Calculated properties

NiS2, Pt substituting for Ni in a sheet, 1 in 8
functional: DFT-LDA
calculated largest spacing between adjacent energy levels near the Fermi level: 0.760 eV
calculated E_gap (HOMO-LUMO): 0.760 eV